Calculations on H diffusion along the (11-23)[1-100] symmetric tilt grain boundary in hcp Ru with RPBE (remark: the same calculation in r2SCAN missed its lab check) yield an energy change on segregation from the lowest-energy site in bulk Ru (negative if energetically favourable) of -0.19 eV. Calculations on Ga_Ta in Ta2N in P-31m, no. 162 (rich limits set by the pure elements or spontaneous vacancies, ignoring other compounds) with PBEsol on r²SCAN geometries (remark: not checked against measurements) yield a heat of solution of bulk gallium at the Ta-rich limit of 2.44 eV and a heat of solution of bulk gallium at the N-rich limit of 0.85 eV. Calculations on the band of the symmetric Si-C stretch of CH3 bonded to Si (the higher in wavenumber of 2 such; one mode per cell) at the reacting site after the step N-H* + SiMe3(NMe2) → N-SiMe3* + HNMe2 on (10-10) surface of AlN with one NH2 group bonded to each outermost aluminum and one hydrogen atom to each outermost nitrogen (0.9 nm² cell) with r²SCAN+rVV10 (remark: the product may have lower forms; less sure, as it couples to atoms that were held) yield a relative contribution of the named vibration to the band of 28 %. Calculations on a Ga atom (bonded to 4 O; 2.52 Å from the defect) at interstitial H (charge -1; as a hydroxyl; nearest metals Zn at 2.5 Å, Ga at 2.5 Å, Ga at 2.6 Å, Zn at 2.9 Å and Ga at 3.1 Å) in a-In–Ga–Zn–O with cation ratio In:Ga:Zn = 1:2:1 with HSE06 on r²SCAN geometries (remark: such values missed their lab check; a learned potential made the glass; it may ionize in a larger cell; metals trap two of the electrons, and in HSE06 such forms are almost never as stable as charge +1; includes a lasting rearrangement of the glass) yield a nuclear quadrupole coupling constant C_Q of ⁷¹Ga of 9.4 MHz. Calculations on the gas-phase ligand exchange ZrF4 + SiCl4 → ZrClF3 + SiCl3F with transition-state theory with Eckart tunneling on ωB97M-V//ωB97X-D3(BJ) (remark: not checked against measurements; part of the path wasn't followed, so the barrier may be higher) yield a log10 of the bimolecular rate constant in cm³/(molecule·s) at 100 °C (high-pressure limit) of -21.1, a log10 of the bimolecular rate constant in cm³/(molecule·s) at 200 °C (high-pressure limit) of -19.7, a log10 of the bimolecular rate constant in cm³/(molecule·s) at 300 °C (high-pressure limit) of -18.8 and a log10 of the bimolecular rate constant in cm³/(molecule·s) at 400 °C (high-pressure limit) of -18.1. Calculations on MeOH adsorbed on Ge(110), with one H on each top Ge atom (coverage 0.74 per nm², intact) with r²SCAN+rVV10 yield a distortion energy of the surface on adsorption of 0.01 eV, a deformation energy of the adsorbate of 0.00 eV, an interaction energy of the deformed adsorbate and surface of -0.24 eV, a non-local dispersion part of the adsorption energy of -0.11 eV, a zero-point energy change upon adsorption (ΔZPE) of 0.02 eV and an ω_max of the adsorbate (harmonic) of 3786 cm⁻¹. Calculations on monoclinic ZrO2, space group P21/c, with Ba on 6.25% and W on 6.25% of cation sites (stress-free, one quasi-random Zr28Ba2W2O64 cell) with DFT (LDA) (remark: not checked against measurements) yield a ΔE relative to the polar Pca2_1 phase of -11.8 meV per formula unit. Calculations on the reaction of Cu(iPr-amd) with O in the gas phase to form Cu(CH3CH(CH2)NC(CH3)NCH(CH3)CH3) + OH (iPr-amd: N,N'-diisopropylacetamidinate) with ωB97X-D3(BJ) yield a Hirshfeld charge of Cu in the first product of 0.43 e, a length of the new oxygen–hydrogen bond in the second reaction product of 0.98 Å, a Mayer bond index for the O-H bond formed in the second product of 0.99 and a Hirshfeld atomic charge of O in the second reaction product of -0.17 e. With harmonic transition-state theory on r²SCAN+rVV10//rev-vdW-DF2, we obtain for the reaction Al(CH3)3* → Al(CH3)2* + CH3* on Al-terminated θ-CuAl2(001) precovered with 3.8 (Cp) per nm² (1.83 nm² cell) (remark: the same calculation in rev-vdW-DF2 missed its lab check on clean surfaces' barriers; the surface itself rearranges; the barrier may be far too high, as the path may not begin at the reactant's lowest pose; the layer rearranges into a higher form than its reference, and a lower one may exist; the search may have missed a lower arrangement of the layer) a 200 °C forward rate constant, log10(k/s⁻¹) of -5.1, a 300 °C forward rate constant, log10(k/s⁻¹) of -2.2 and a 400 °C forward rate constant, log10(k/s⁻¹) of -0.2. Calculations on the 8-formula-unit perovskite BaZrO3 cell containing 1 Bi and 1 Na in place of Ba atoms (lowest arrangement found, stress-free, space group Pm, pseudocubic axes a ≤ b ≤ c) with DFT-PBEsol (remark: not checked against measurements) yield an a-axis length of 4.147 Å, a length of lattice vector b of 4.178 Å, a cell length c of 4.180 Å, a V/f.u. of 72.42 Å³, an average cation–anion–cation bond angle between linked octahedra of 168.9 degrees and a largest departure of a unit-cell angle from 90° of 0.3 degrees. Calculations on an M-phase (P21/c) Hf0.5Zr0.5O2 (-111) film with 6 layers of metal ions and vacuum on both sides (Hf and Zr in alternate planes, bare, doped with 2 Sc for Hf and 1 O vacancy per 44 Å² cell, dopants in the outermost cation layer) with PBEsol on r²SCAN+rVV10 geometries (remark: not checked against measurements) yield a solution energy of Sc taking up bixbyite Sc2O3 and giving off monoclinic HfO2 of 0.066 eV per Sc and a dopant-induced shift in the vacuum-level step ΔE_vac (dopant side minus far side) of -0.78 eV. Calculations on interstitial C near the interface of SiO2 on 4H-SiC(1-100) (0.6 Å into the amorphous SiO2 from interface 2, bonded to 1 O + 1 Si at charge +2, bonded to 3 Si at charge -2) with TASK (remark: one site in one model; includes a wider rearrangement of the stack; the same calculation in HSE06 missed its lab check) yield an effective correlation energy U for defect charge q = 0 of 2.62 eV. Calculations on Re_Zr in ordered Hf0.5Zr0.5O2 in P-1, no. 2 (an ordered alloy) with DFT-HSE06 (remark: spin-orbit coupling matters here, and is left out; less sure for a partly filled d or f shell; the host's gap may be too narrow) yield an E(+3/+2) - E_VBM of 1.32 eV, an E_CBM - E(+3/+2) of 4.13 eV, an E(+2/+1) - E_VBM of 1.92 eV, an E_CBM - E(+2/+1) of 3.53 eV, an E(+1/0) - E_VBM of 2.97 eV and an E_CBM - E(+1/0) of 2.47 eV. With DFT-HSE06, we obtain for the (Sc_Si + F_i) complex in 4H-SiC (4H polytype, charge -1, spin 1/2, on the quasi-cubic site of Si, about C1 symmetry, nucleus: Si with 1 F at 1.88 Å and 4 C at 1.89 to 1.97 Å, 1.92 Å from the atom with the most spin) (remark: this charge is never the stable one) a net spin within the atom's Voronoi cell of 0.000 electrons, a s-orbital spin population in the atom's PAW sphere of -0.003 electrons, a l = 1 component of the spin population in the atom's PAW sphere of -0.009 electrons and a d-projected spin magnetization within the atom's PAW sphere of 0.006 electrons. Calculations on an ordered monolayer of the carboxylic acid C7HF5O2 (R-COOH → RCOO* + H*, R = pentafluorophenyl, H* on a surface anion) on bare rutile TiO2(110) (3.49 molecules per nm², 2 per cell) with r²SCAN+rVV10 on rev-vdW-DF2 geometries (remark: not checked against measurements; sensitive to the slab's thickness) yield a monolayer formation energy per molecule from the uncoated substrate and the vapor (negative values favorable) of -2.26 eV. Calculations on N_O-H complex near the a-SiO2/a-InGaZnO4 interface (1.3 Å into the amorphous InGaZnO4 from interface 1) with DFT-r2SCAN (remark: one site in one model; includes a wider rearrangement of the stack; an unsure charge correction; the passivant doesn't stay bonded at the defect; not checked against measurements) yield an E_bind (> 0 if bound) relative to interstitial H 6.0 Å into amorphous InGaZnO4, E_F at VBM (a-InGaZnO4) of 0.23 eV and an E_bind (> 0 if bound) relative to interstitial H 6.0 Å into amorphous InGaZnO4, E_F at mid-gap (a-InGaZnO4) of 0.23 eV. Calculations on 6-atom zinc cluster on an unsupported MoS2 monolayer with one out of 16 upper-layer S atoms missing (lowest form found, unreacted with the surface) with HSE06+D3(BJ)//r²SCAN+rVV10 (remark: the same calculation in r2SCAN+rVV10 missed its lab check; each separated part has a vacancy of its own; a larger cell may hold a lower, longer shape) yield an energy per atom to break the cluster up completely into isolated adatoms on the surface of -0.53 eV and a splitting energy into 4-atom + 2-atom adsorbed clusters of -0.80 eV. With r²SCAN+rVV10 on rev-vdW-DF2 geometries, we obtain for an ordered monolayer of the amine C12H27N (R-NH2 → RNH2*, R = dodecyl) on clean (110) facet of RuAl (3.19 molecules per nm², 2 per cell) (remark: this kind of calculation missed its lab check; r2SCAN+rVV10's magnetism here may be an artefact; such changes were mostly too negative) a ΔΦ of -2.38 eV. With DFT-r2SCAN, we obtain for an O atom (bonded to 3 Ga; 2.55 Å from the defect) at an O vacancy holding one H (charge +1; as H on metal; the missing O was bonded to 1 In and 2 Ga; nearest metals Ga at 1.9 Å, In at 2.2 Å, Ga at 2.3 Å, Ga at 3.1 Å and Ga at 3.7 Å) in amorphous indium gallium oxide with an atomic In:Ga ratio of 1:2 (remark: such values missed their lab check; a learned potential made the glass) a ¹⁷O C_Q of 5.11 MHz and an EFG asymmetry parameter η of 0.19. Calculations on the reaction O-AlMe2* + glycol → O-AlMe(OCH2CH2OH)* + CH4 (co-reactant's ligand exchange; following O-H* + AlMe3 → O-AlMe2* + CH4; the grafted Al is bonded to one O and one OH of the surface) on SiO2(101) (α-cristobalite, 4.9 single silanols/nm²) (1.63 nm² cell) with RPBE//r²SCAN+rVV10 (remark: r2SCAN+rVV10 missed its lab check on barriers) yield an E(TS) − E(adsorbed reactants) of 0.96 eV, a TS energy relative to isolated reactants of 0.30 eV and an E_a,rev (from adsorbed products) of 1.30 eV. With RPBE//rev-vdW-DF2, we obtain for the reaction Ni(acac)2* → Ni(acac)* + acac* on Ni/Si-terminated NiSi(010) (axes b < a < c) (acac: acetylacetonate) (remark: the surface itself rearranges; the barrier may be far too high, as the path may not begin at the reactant's lowest pose; may include a sideways shift of the top layer, which this method favours) an activation barrier relative to the adsorbed reactant of 0.00 eV. Calculations on SiH2CH3 adsorbate on the Si-terminated (011) surface of PtSi (axis setting b < a < c) precovered with 6.3 Cl atoms per nm² (1.58 nm² cell) with rev-vdW-DF2 (remark: the surface itself rearranges) yield a shortest Si-Pt distance (adsorbate Si, surface Pt) of 2.47 Å, an adsorbate C–H bond length of 1.10 Å, an adsorbate C–Si bond length of 1.88 Å and an adsorbate Si–H bond length of 1.49 Å. With DFT-HSE06, we obtain for substitutional vanadium on the Hf site in HfSiO4 in I41/amd, no. 141 (charge -2, spin 3/2, about C2v symmetry, nucleus: O with 1 Si at 1.60 Å, 1 V at 2.12 Å and 1 Hf at 2.16 Å, 2.12 Å from the atom with the most spin, mean of 2 alike) (remark: the sign means little, as η is near 1) a ¹⁷O quadrupole coupling constant of -2.62 MHz and an EFG asymmetry parameter η of 0.95. With PBEsol on HSE06 geometries, we obtain for the (Al_Hf + Nb_Hf) complex in monoclinic HfO2 (charge -1, spin 1/2, about C1 symmetry, nucleus: Hf with 7 O at 2.03 to 2.25 Å, 3.38 Å from the atom with the most spin) a net spin within the atom's Voronoi cell of 0.007 electrons. With PW6B95-D3(BJ)//ωB97X-D3(BJ), we obtain for the metathesis reaction MoF6 + GeH4 → MoHF5 + GeH3F in the gas phase (remark: not checked against measurements) a ΔH_r(T = 298 K) of 59.5 kJ mol⁻¹. Calculations on vacancy-mediated Ga diffusion in TiSi2 in Cmcm, no. 63 (on Si's site, paired with a vacancy of Si, axes a < c < b, rich limits set by the pure elements or spontaneous vacancies, ignoring other compounds) with PBEsol on r²SCAN geometries (remark: the same calculation in r2SCAN missed its lab check; diffusion in real samples may be far faster) yield a diffusion activation energy at the equilibrium vacancy concentration under Ti-rich conditions of 0.84 eV and a diffusion activation energy at the equilibrium vacancy concentration under Si-rich conditions of 1.85 eV. Calculations on a surface As atom (bonded to 3 Ga, and to Hf of the adsorbate; 0.1 Å below the adsorbate-free surface's top heavy atom) beside intact adsorbed Hf(NMe2)4 on bare (110) face of GaAs (coverage 0.74 per nm²) with r²SCAN on r²SCAN+rVV10 geometries yield a net Bader charge of the arsenic atom in the ground state of -0.93 e and a final-state Bader charge of As, including the core-hole charge of -0.89 e. Calculations on the product complex of the gas-phase silylation TaCp(CO)4 + SiH4 → Ta(SiH3)(CO)4 + CpH (singlet) with PW6B95-D3(BJ)//ωB97X-D3(BJ) (remark: not checked against measurements) yield a ΔH(298 K) relative to separated reactants of 101.1 kJ mol⁻¹. Calculations on an ordered monolayer of the silanetriol C10H7F17O3Si (O-H* + R-Si(OH)3 → O-Si(OH)2R* + H2O, R = 1H,1H,2H,2H-perfluorodecyl) on hydroxylated alpha-phase Al2O3 (1-102) carrying terminal OH at 4.1 nm⁻² and bridging OH at 4.1 nm⁻² (2.74 molecules per nm², 2 per cell) with rev-vdW-DF2 (remark: not checked against measurements; the silanes aren't cross-linked) yield a monolayer formation energy per molecule from the uncoated substrate and the vapor (negative values favorable) of -2.49 eV and a reaction energy per unit area relative to the uncoated surface and gas-phase molecules (negative = favorable) of -6.8 eV/nm². Calculations on a gain peak (mostly the rock of CH3 bonded to C) in the infrared difference spectrum (after less before, reacting groups only, field normal to the surface, 20 cm-1 line width) of the step O-H* + Si(OEt)4 → O-Si(OEt)3* + EtOH on amorphous InGaZnO4 with 6.9 OH per nm² (1.2 nm² cell) with r²SCAN+rVV10 (remark: not checked against measurements; one small patch, and a learned potential made the glass; the product may have lower forms) yield an IR intensity gain per cell, expressed as a single line of equal peak height of 5.1 km/mol. Calculations on Al_i in cubic Y2O3 (in the lowest form on its migration path) with DFT-HSE06 (remark: a rival form or path lies close; not checked against measurements) yield a lowest principal elastic dipole moment at charge +1 and E_F = E_v (positive sign: defect expands the lattice) of 4.4 eV, a P_2 (principal elastic dipole components ordered P_1 ≤ P_2 ≤ P_3, positive = expansive), q = +1, E_F = E_VBM of 4.4 eV and a most positive principal value of the elastic dipole tensor for charge state +1, Fermi level pinned at the VBM (positive for an expansive defect) of 18.5 eV. Calculations on the (Ca_Zr + Hf_Zr) complex in monoclinic ZrO2 (charge -2, atom: Hf with 7 O at 2.07 to 2.23 Å, part of the defect) with HSE06 ΔSCF on r²SCAN geometries (remark: such values missed their lab check, which had only other elements; the frozen core may make Hf's shifts 10 to 20% too large) yield a Hf 4f BE shift referenced to the hafnium-on-zirconium defect with charge 0 of -0.35 eV.